Q: What does r2SCAN+U give for Ca₂MnSbO₆ [#12]?
A: The V/N is 11.9 Å³/atom.

Q: What does r²SCAN give for TiMoN2 [P63/mmc] (temperature: 300) (remark: without scattering by electrons; metallic, and in good metals electrons carry most of the heat; the lattice part leaves out scattering by electrons, so may be too high)?
A: The maximum directional lattice thermal conductivity at room temperature from the Boltzmann transport equation with r2SCAN is 7.79 W/(m·K), the isotopically pure average lattice thermal conductivity at room temperature (r2SCAN, BTE) is 7.57 W/(m·K), the lattice thermal conductivity along the a axis at room temperature from the Boltzmann transport equation with r2SCAN is 7.79 W/(m·K), the b-axis κl at room temperature obtained by solving the BTE with the r²SCAN functional is 7.79 W/(m·K) and the c-axis phonon thermal conductivity κph at room temperature (Boltzmann transport equation, r²SCAN meta-GGA) is 5.57 W/(m·K).

Q: What does Boltzmann equation in r2SCAN give for Sc2GeO5 [P21/c]?
A: The wave-like tunneling fraction of the lattice thermal conductivity at room temperature from the Boltzmann transport equation with r2SCAN is 41.65 %, the κph anisotropy ratio (max/min, 300 K, r2SCAN-BTE) is 1.14, the worst-direction phonon thermal conductivity kph at room temperature (Boltzmann transport, r2SCAN) is 1.95 W/(m·K), the mean relative phonon linewidth at room temperature (BTE, r2SCAN) is 5.52 % and the κl,avg at room temperature (r²SCAN) is 2.12 W/(m·K).

Q: What does Boltzmann equation in r2SCAN+rVV10 give for indium tin selenide (In₂SnSe) [#122] (remark: without scattering by electrons)?
A: The κph anisotropy ratio (max/min, 300 K, r2SCAN-BTE) is 1.10, the worst-direction phonon thermal conductivity kph at room temperature (Boltzmann transport, r2SCAN) is 3.72 W/(m·K), the lattice thermal conductivity (κxx + κyy + κzz)/3 at room temperature (r2SCAN, BTE) is 3.95 W/(m·K) and the mean phonon thermal conductivity κph at room temperature and 20 nm grain size calculated using r2SCAN with van der Waals corrections is 1.2 W/(m·K).